Calculations on LaCo2Al2 in I4/mmm with r²SCAN yield a calculated band gap of 0.00 eV. Calculations on Ba2CO2F4 in #12 with HSE yield a calculated band gap of 7.73 eV.